Simulation summary

clean Co(0001), reaction MoOCl4 → MoCl4* + O*, surface cell area 0.84 nm²; optB88-vdW//r2SCAN+rVV10 (remark: r2SCAN+rVV10 missed its lab check on barriers; other bonds change too; the adsorbed molecule has a nearly broken bond; the path was followed in a higher electronic state); surface reaction barrier starting from the adsorbed state: 0.62 eV
amorphous InGaZnO4 with 6.9 OH per nm², reaction O-H* + O-MoO2Cl* → (O)2MoO2* + HCl (later ligand exchange; following O-H* + MoO2Cl2 → O-MoO2Cl* + HCl; the grafted Mo is bonded to one O and one OH of the surface), 1.16 nm² cell; transition-state theory on r2SCAN+rVV10 (remark: this method missed its lab check on barriers; one patch of a glass that a learned potential made; the products lie above the transition state); log₁₀ of the first-order rate constant for barrier crossing at 100 °C, in s⁻¹: 4.6; log₁₀ of the first-order rate constant for barrier crossing at 200 °C, in s⁻¹: 6.2; log₁₀ of the first-order rate constant for barrier crossing at 300 °C, in s⁻¹: 7.3; log₁₀ of the first-order rate constant for barrier crossing at 400 °C, in s⁻¹: 8.0
polar orthorhombic HfO2 (Pca2_1) (100) surface, polar axis c, with water at a chemical potential of -1.5 eV from a free molecule's energy at 0 K, lowest termination found; r2SCAN+rVV10 (remark: not checked against measurements); water coverage: 4.0 H2O per nm²
CH2OH adsorbed on the Ru(0001) surface; rev-vdW-DF2 (remark: this method missed its lab check); E_form (ref. CH4(g), H2O(g), H2(g)): 0.78 eV